Computed values

Within r²SCAN, an In atom (bonded to 5 O; to 6 O without the defect; 2.24 Å from the defect) at an O vacancy (charge 0; the missing O was bonded to 2 In and 1 Ga; nearest metals Ga at 1.6 Å, In at 1.7 Å, In at 2.2 Å, Zn at 3.8 Å and In at 3.9 Å) in non-crystalline In–Ga–Zn oxide with [In]:[Ga]:[Zn] = 2:1:1 (remark: such values missed their lab check, which had only other elements; a learned potential made the glass) is found to have a quadrupole coupling constant C_Q of ¹¹⁵In of 209 MHz and a η (EFG) of 0.86.

Within HSE06 on r2SCAN geometries, an In atom (bonded to 6 O; 3.71 Å from the defect) at an O vacancy (charge 0; the missing O was bonded to 1 In and 3 Ga; nearest metals Ga at 1.4 Å, Ga at 1.5 Å, Ga at 2.4 Å, In at 2.4 Å and Ga at 3.2 Å) in amorphous In-Ga-Zn oxide (In:Ga:Zn = 1:3:2) (remark: such values missed their lab check, which had only other elements; a learned potential made the glass) is found to have a quadrupole coupling constant C_Q of ¹¹⁵In of 191 MHz.